First-principles data

Formula, Symmetry, System, Theory, Result
SnPtTe4, P2/m, -1% biaxial strain in the (010) plane, DFT-LDA, ΔE vs. the undeformed cell 1.844 meV atom⁻¹; direction-averaged in-plane stress σ_ip (positive for tension) -1.198 GPa
tungsten molybdenum silicide W2MoSi6, C222, ε_biax = -2% in the (001) plane, DFT (PBEsol), ΔE vs. the undeformed cell 15.93 meV atom⁻¹; direction-averaged in-plane stress σ_ip (positive for tension) -9.913 GPa
Sn5Si9, R3m, -2.4% uniaxial strain along [11-20], PET-OMAD-S (machine-learned potential), ΔE vs. the undeformed cell 3.988 meV atom⁻¹; axial stress under uniaxial loading (tensile positive) -2.167 GPa
ZnGeN2, P21/c, +1% strain applied along the [100] axis, DFT-LDA, ΔE vs. the undeformed cell 0.733 meV atom⁻¹; axial stress under uniaxial loading (tensile positive) 2.036 GPa
Fe-Co compound Fe4Co, R-3m, ε_biax = -3.6% in the (0001) plane, PET-MAD-S 1.6 (machine-learned potential), ΔE vs. the undeformed cell 56.95 meV atom⁻¹; direction-averaged in-plane stress σ_ip (positive for tension) -28.74 GPa
thallium bromide TlBr, -, "two-dimensional crystal, both in-plane lattice constants changed by +1.6%", PET-OMAD-S (machine-learned potential), ΔE vs. the undeformed cell 2.493 meV atom⁻¹; avg. in-plane σ_2D (tension > 0) 0.457 N/m
Si2GeO6, C222, ε_biax = +1% in the (001) plane, SevenNet-0+D3(BJ) (machine-learned potential), ΔE vs. the undeformed cell 1.033 meV atom⁻¹; direction-averaged in-plane stress σ_ip (positive for tension) 1.124 GPa
scandium indium gallium nitride Sc3InGa2N6, P3m1, ε_biax = -2.4% in the (0001) plane, PET-OMat-S+D3(BJ) (machine-learned potential), ΔE vs. the undeformed cell 18.95 meV atom⁻¹; direction-averaged in-plane stress σ_ip (positive for tension) -12.04 GPa